First-principles data

r2SCAN run on W3P in I-42m finished: theoretical Eg = 0.00 eV; vs measured: W3P (I-4): band gap = 0 eV (a metal, no gap)
r2SCAN+U run on monoclinic Mn3Rb2O4 in C2/c finished: shear modulus = 25 GPa, E-modulus = 65 GPa
r2SCAN run on cubic Ti2ZrH4 in Fd-3m finished: shear modulus = 74 GPa, E-modulus = 188 GPa
G0W0 with spin-orbit coupling run on tetragonal Zn5TeSe4 in I-4m2 finished: theoretical Eg = 2.22 eV
HSE06 run on triclinic V4Bi6SrO20 in P-1 finished: formation energy = -1.95 eV per atom
r2SCAN run on tetragonal BaSiP2 (102) surface in I-42d finished: surface energy σ = 0.72 J m⁻²
r2SCAN+U run on Ruddlesden–Popper V2Sr3O7 in I4/mmm finished: energy lowering from the most stable collinear to a spiral spin structure = 0.0 meV per magnetic atom, fractional lowering of the spin-twist energy by competing exchange = 100 %, angular deviation δθ from collinearity for the nearest twisted spin pair in the magnetic spiral = 0.00 degrees, spin rotation per unit length along the spiral propagation direction = 0 ° per nm
r2SCAN+rVV10 run on monoclinic antimony monoiodide (10-1) surface in C2/m finished: surface energy σ = 0.19 J m⁻²
HSE06+D3 run on CuTaS3 in Pnma finished: net magnetic moment μ = 0.00 μB per atom
AMSET (on r2SCAN's bands) run on LaBi3S6 in P21/m, light: 520, lifetime: 1, gap: HSE06, bands: semilocal finished: μn in the cell = 14.3 cm²/Vs, hole drift mobility in the PV cell = 5.7 cm²/Vs
the RPA on the bulk modulus (on r2SCAN's orbitals) run on orthorhombic Zr3SiO in Cmcm finished: bulk modulus in the random-phase approximation = 163.3 GPa
r2SCAN run on monoclinic Zr3HfSe6 in C2/m finished: formation energy = -1.54 eV per atom
r2SCAN+rVV10 run on tetragonal Ga2GeSe (211) surface in I-42d finished: surface energy σ = 0.81 J m⁻²
r2SCAN+U run on Li4Fe7O12 in C2/m finished: theoretical density = 4.53 g/cm3, ΔE vs. competing phases = 62 meV per atom
r2SCAN run on rhombohedral VCu3Te3Se in R3m finished: volume = 24.8 A^3/atom
PBEsol run on tetragonal In5CoCa in P4/mmm finished: formation energy = -0.23 eV per atom
PBEsol+DMFT at 600 K, paramagnetic run on rock-salt manganese mononitride finished: highest DMFT-calculated instantaneous local moment along the quantization axis = 3.89 Bohr magnetons, largest long-lived local moment along one axis in paramagnetic DMFT = 3.71 Bohr magnetons, Eg (DMFT, paramagnetic) = 0.0 eV
r2SCAN+U run on monoclinic V7Ba8O22 in C2/m (remark: the magnetic order is undecided) finished: net magnetic moment μ = 0.19 μB per atom
AFQMC on cohesion (with the RPA's size correction) run on cubic AgLi2Sb in F-43m finished: auxiliary-field QMC cohesive energy E_coh = 2.78 eV per atom, ratio of the correlation contribution to the total cohesive energy = 54 %
r2SCAN run on rhombohedral Nb5TiC4 in R-3m finished: formation energy = -0.70 eV per atom
r2SCAN run on monoclinic Cd2Ge2AsP3 in C2 finished: theoretical density = 4.83 g/cm3, ΔE vs. competing phases = 3 meV per atom, energy of cohesion = 3.03 eV per atom
HSE06 run on monoclinic Mg3Rb2H8 in C2/m finished: theoretical Eg = 4.06 eV
r2SCAN run on orthorhombic TaZrN3 in Ibca finished: shear modulus = 125 GPa, E-modulus = 321 GPa
r2SCAN run on trigonal Rh7Ni2 in P-31m finished: shear modulus = 137 GPa, E-modulus = 349 GPa